DFT results

cubic CdO (Pm-3n, cubic) was studied in DFT-r2SCAN, where its Bader volume averaged over Cd sites equals 20.1 Å3 and its Bader volume averaged over O sites equals 16.9 Å3. tetragonal MnPdAu₂ (P4/mmm, tetragonal) was studied in DFT-r2SCAN, where its Bader volume averaged over Mn sites equals 11.0 Å3, its Bader volume averaged over Pd sites equals 16.2 Å3 and its Bader volume averaged over Au sites equals 18.7 Å3. Within DFT-r2SCAN, tetragonal CuAgZnGa (P4mm, tetragonal) is found to have a Bader volume averaged over Cu sites of 12.9 Å3, a Bader volume averaged over Ag sites of 17.4 Å3, a Bader volume averaged over Zn sites of 13.1 Å3 and a Bader volume averaged over Ga sites of 14.7 Å3. Within DFT-r2SCAN, triclinic Na₄PbO₄ (P-1, triclinic) is found to have a Bader volume averaged over Na sites of 9.1 Å3, a Bader volume averaged over Pb sites of 20.1 Å3 and a Bader volume averaged over O sites of 20.3 Å3. Within DFT-r2SCAN, triclinic Ca₂Mg(PO₄)₂·2H₂O (P-1, triclinic) is found to have a Bader volume averaged over Ca sites of 11.9 Å3, a Bader volume averaged over Mg sites of 4.6 Å3, a Bader volume averaged over H sites of 1.2 Å3, a Bader volume averaged over P sites of 2.8 Å3 and a Bader volume averaged over O sites of 14.6 Å3. Within DFT-r2SCAN, Y2PtZn2 (C2/m) is found to have a Bader volume averaged over Y sites of 16.9 Å3, a Bader volume averaged over Pt sites of 28.2 Å3 and a Bader volume averaged over Zn sites of 22.2 Å3. monoclinic CaGa₂Cl₈ (C2/m, monoclinic) was studied in r2SCAN+rVV10, where its Bader volume averaged over Ca sites equals 13.5 Å3, its Bader volume averaged over Ga sites equals 10.9 Å3 and its Bader volume averaged over Cl sites equals 33.3 Å3. Y5NS4 (I4/mmm) was studied in DFT-r2SCAN, where its Bader volume averaged over Y sites equals 15.0 Å3, its Bader volume averaged over N sites equals 19.3 Å3 and its Bader volume averaged over S sites equals 26.3 Å3.